Calculated properties

r2SCAN+rVV10 predicts that Cs2GeICl3 (space group Pnma) (window: 120 400) has a Raman efficiency of the most intense line between 120 and 400 cm⁻¹ of 1778.2 10⁻⁹ per cm and steradian, a total Raman scattering efficiency in the 120–400 cm⁻¹ range (excluding LO modes) of 4154.1 10⁻⁹ per cm and steradian, an area of the most intense Raman band in the 120–400 cm⁻¹ range as a percentage of the full-spectrum area of 37 % and a highest Γ-point phonon frequency without LO–TO splitting of 295 cm^-1.